orthorhombic In6CdZn2W3 (No. 69) | DFT (PBEsol) | elastic-constant Debye temperature T_D 321.2 K
rhombohedral SrBaTe2 (No. 160) | PBEsol+D3(BJ) | c13 27.10 GPa | c33 75.96 GPa | c44 28.76 GPa | polycrystalline Poisson's ratio ν (Hill average) 0.298 | polycrystalline longitudinal sound velocity 3.451 km s⁻¹ | transverse elastic wave velocity in the polycrystal 1.852 km s⁻¹
KCdP (P-6m2) | DFT (PBEsol) | c33 37.99 GPa | c44 10.67 GPa | polycrystalline Poisson's ratio ν (Hill average) 0.255 | polycrystalline longitudinal sound velocity 4.021 km s⁻¹ | transverse elastic wave velocity in the polycrystal 2.307 km s⁻¹ | elastic-constant Debye temperature T_D 252.4 K
orthorhombic PbNa2I4 (No. 65) | r2SCAN meta-GGA | static dielectric constant ε_0 10.3
tetragonal magnesium acetylide (MgC2) (No. 136) | DFT (PBEsol) (remark: without LO-TO splitting) | top zone-centre optical mode 1948 1/cm
tetragonal Ta2HfO4 (No. 141) | HSE06 hybrid DFT | formation energy -2.06 eV/atom
rhombohedral MgCd3STe3 (No. 160) | PET-OMAD-S (machine-learned potential) | volume 31.4 Å³ per atom
YAl2CNO (R-3m), on the lattice of ScAl2CNO | rSCAN | calculated direct band gap 1.248 eV